DFT results

DFT (PBEsol) predicts that Ni$_{6}$PtCo$_{3}$Fe$_{2}$ in Pm (ε$_{biax}$ = -1% in the (010) plane) has an electronic density of states near the Fermi level (within about 0.4 eV) of 1.077 states/eV per atom, a spin polarization ratio near the Fermi energy of -49.83 %, a largest local magnetic moment (spin contribution) of 2.724 μB, an energy relative to the unstrained structure of 1.822 meV atom⁻¹ and an average of the two in-plane principal stresses (tension taken as positive) of -2.807 GPa.
DFT (PBEsol) gives CoFeB$_{2}$ in P2$_{1}$/m (ε$_{biax}$ = -1% in the (100) plane) a longest Co bond length in the first coordination shell of 2.128 angstrom and a perpendicular strain ε$_{⊥}$ along the (100) normal of 0.942 %.
GFN1-xTB (tight binding) predicts that SiGe in Cm (ε$_{biax}$ = +1% in the (001) plane) has an energy relative to the unstrained structure of 2.196 meV atom⁻¹ and an average of the two in-plane principal stresses (tension taken as positive) of 1.490 GPa.
PET-OMat-S (machine-learned potential) predicts that SnW$_{5}$Si$_{9}$ in Fmm2 has a lowest optical phonon frequency at Γ (imaginary shown as negative) of 81.76 1/cm.
DFT (PBE) gives Co$_{4}$MoTi in P$\bar{6}$m2 (shear strain of +2.4% between the [0001] and [1$\bar{1}$00] directions) an average nearest-neighbour interatomic distance of 2.433 angstrom, a min. Mo–1NN distance of 2.681 angstrom and a longest Mo bond length in the first coordination shell of 2.908 angstrom.
Stillinger-Weber (force field) gives Zn$_{5}$S$_{4}$Se in R3m (remark: without LO-TO splitting) a highest phonon wavenumber at q = 0 (without LO–TO splitting) of 467 1/cm.
r2SCAN meta-GGA predicts that CsCl-type CdSc has a heat of formation of -0.34 eV per atom.
DFT (PBEsol) gives Pb$_{3}$SeTe$_{2}$ in P$\bar{6}$m2 a mass per unit volume of 8.295 g/cm3, an average nearest-neighbour interatomic distance of 3.153 angstrom, a lattice parameter a of 4.383 angstrom, a lattice parameter c of 11.50 angstrom and a mean first-shell distance at the Pb site of 3.215 angstrom.
r2SCAN meta-GGA gives Si$_{2}$GeSn in P3m1 (ε$_{biax}$ = -1.5% in the (0001) plane) an energy relative to the unstrained structure of 6.123 meV atom⁻¹ and an average of the two in-plane principal stresses (tension taken as positive) of -2.690 GPa.
DFT (PBEsol) gives Zn$_{3}$MgO$_{4}$ in Pm (ε$_{biax}$ = -0.75% in the (010) plane) an orientationally averaged effective hole mass (harmonic average) of 0.643 m_0, an energy relative to the unstrained structure of 0.987 meV atom⁻¹ and an average of the two in-plane principal stresses (tension taken as positive) of -1.598 GPa.
DFT (PBE) gives Cu$_{2}$CaO$_{2}$ in I4$_{1}$/amd (under 15 GPa) a lattice parameter a of 4.946 angstrom, a lattice parameter c of 9.576 angstrom, a mass per unit volume of 5.648 g/cm3, an average nearest-neighbour interatomic distance of 1.921 angstrom, a min. Cu–1NN distance of 1.846 angstrom and a longest Cu bond length in the first coordination shell of 1.846 angstrom.
WC predicts that InB$_{4}$N$_{5}$ in R3m (remark: doubtful: it includes the strain energy of another functional's geometry) has a heat of formation of -0.85 eV per atom.
PET-MAD-S 1.6 (machine-learned potential) gives TaSiC2 in P3m1 a shear modulus (VRH average) of 110.5 GPa, an aggregate Young's modulus Y (VRH) of 281.7 GPa, an elastic constant C$_{11}$ of 366.5 GPa, an elastic constant C$_{12}$ of 92.43 GPa, an elastic constant C$_{13}$ of 137.8 GPa and an elastic constant C$_{33}$ of 421.4 GPa.
PET-OMat-S (machine-learned potential) gives FeLiCs$_{4}$Br$_{8}$ in P4/mmm (ε$_{biax}$ = +1.5% in the (001) plane) an energy relative to the unstrained structure of 0.965 meV atom⁻¹ and an average of the two in-plane principal stresses (tension taken as positive) of 0.197 GPa.
DFT (PBE) predicts that PbIn$_{2}$P$_{2}$ in Cmcm (+1.6% strain applied along the [100] axis) has a mean atomic volume of 26.7 A^3/atom.
r2SCAN+SOC predicts that SnSi7C8 in P3m1 (+2.4% biaxial strain in the (0001) plane, other dimensions held) has an electron band mass of 0.38 m_0.